DFT results

compound  system  functional  remark  q(EF = E_VBM), 4H-SiC [e]  stable charge state at the CBM of 4H-SiC [e]
O vacancy with added N near the interface of nitrided SiO2 on the polar faces of 4H-SiC  0.9 Å into nitrided a-SiO2 from interface 1 (Si-face 4H-SiC(0001)/SiO2)  r2SCAN  one site in one model; shallow levels aren't counted  0.00  -1